[r2SCAN+U shifted to the HSE06 gap] F₆MgNi₂ (space group #162): no(589 nm) = 1.52, index of refraction along c at a wavelength of 589 nm = 1.50
[r2SCAN+U shifted to the HSE06 gap] cobalt arsenate (space group #82): no(589 nm) = 1.97, index of refraction along c at a wavelength of 589 nm = 1.91
[r2SCAN shifted to the HSE06 gap] Mg2Si2AsP3 (space group C2): refractive index for 589 nm light polarised parallel to the b-axis = 3.06, refractive index n for 589 nm light polarised at 5° to the c axis = 3.06, refractive index nearly perpendicular to (100) at a wavelength of 589 nm = 3.12
[r2SCAN+rVV10 shifted to the HSE06 gap] AuKNaSb (space group #38): n (E ∥ a, λ = 589 nm) = 3.33, refractive index for 589 nm light polarised parallel to the b-axis = 3.21, index of refraction along c at a wavelength of 589 nm = 4.80
[r2SCAN+U+rVV10 shifted to the HSE06 gap] Br₄Fr₂Mn (space group #11): refractive index for 589 nm light polarised parallel to the b-axis = 1.77, n(589 nm) at 55° from the a axis = 1.78, refractive index n for 589 nm light polarised at 34° to the c axis = 1.78
[r2SCAN shifted to the HSE06 gap] AgCdCs₂F₆ (space group #139): no(589 nm) = 1.89, index of refraction along c at a wavelength of 589 nm = 1.65
[r2SCAN shifted to the HSE06 gap+SOC] bismuth sulfate (space group #15): refractive index n for 589 nm light polarised at 52° to the c axis = 1.73, refractive index for 589 nm light polarised parallel to the b-axis = 1.75, n(589 nm) at 16° from the a axis = 1.75
[r2SCAN shifted to the HSE06 gap] Na4Pd(PO4)2 (space group C2/m): refractive index n for 589 nm light polarised at 43° to the c axis = 1.59, principal refractive index at 589 nm (11° from b) = 1.59, n(589 nm) at 46° from the a axis = 1.81
[r2SCAN+U shifted to the HSE06 gap] Na₃O₆Sr₂U (space group #12): refractive index along c* at a wavelength of 589 nm = 1.78, n (E ∥ a, λ = 589 nm) = 1.85, refractive index for 589 nm light polarised parallel to the b-axis = 1.85
[r2SCAN+rVV10 shifted to the HSE06 gap] C₁₆H₂₈Cl₂N₄NiO₈ (space group #2): n(589 nm) at 33° from the a axis = 1.54, principal refractive index at 589 nm (37° from b) = 1.65, refractive index n for 589 nm light polarised at 45° to the c axis = 1.70
[r2SCAN+U shifted to the HSE06 gap] CsCdUI6 (space group P312): no(589 nm) = 2.10, index of refraction along c at a wavelength of 589 nm = 1.94
[r2SCAN+rVV10 shifted to the HSE06 gap] CdFrNaSe₂ (space group #119): no(589 nm) = 2.46, index of refraction along c at a wavelength of 589 nm = 2.52